Simulation summary

rVV10 gives Sc2SeSTe in Cm (remark: doubtful: the gap is so narrow that the bands may be inverted) a harmonic average of the effective mass of holes over crystal directions of 0.449 m0. SevenNet-l3i5 (machine-learned potential) predicts that AlHf₂MgNi₄ in P-3m1, #164 has an elastic stiffness c44 of 42.58 GPa, a VRH Poisson's ratio of 0.373, a speed of sound (longitudinal, polycrystalline) of 4.861 km/s, an aggregate shear-wave velocity VS of 2.186 km/s and an elastic-constant Debye temperature TD of 297.3 K. r²SCAN+SOC gives the (100) surface of Ba2O in P4/nmm (10.1 Å film) (remark: doubtful) a N(E) within ~0.2 eV of EF of 0.803 states/eV per atom. GGA-PBEsol gives the (010) surface of FKSe₂Zr in P2₁/m, #11 (5.7 Å thick) an ionization potential of 4.9 eV. HSE03 predicts that the (010) surface of N₂ScY in C2/m, #12 (9.9 Å thick) has a calculated direct band gap of 1.551 eV. r²SCAN+D3(BJ)-ATM predicts that a F substitutional on O (F_O) (site 1 of 2) in CLa₆N₂O₃ in C2/m, #12 (16.7% F doping) has a N(E) within ~0.4 eV of EF of 0.284 states/eV per atom. r²SCAN predicts that Y5ScN6 in C2/m has a volume of 14 Å³ per atom. GGA-PBEsol predicts that CoPt2Ni2 in R3m has an aggregate shear-wave velocity VS of 2.640 km/s and an elastic-constant Debye temperature TD of 377.7 K.